- Be2CdZnS4 (P3m1): GAM bulk modulus 67 GPa
- Hg2SSe (I-42d, no. 122): DFT (PBEsol) bulk modulus 56 GPa